DFT results

- La3S4 (I-43d, cubic): LDA polycrystalline shear modulus G 41.6 GPa, effective isotropic Young modulus Y 108 GPa, Poisson's ratio (polycrystalline average) 0.304, elastic stiffness constant C11 151 GPa, elastic stiffness constant C12 62.4 GPa, elastic stiffness constant C13 62.4 GPa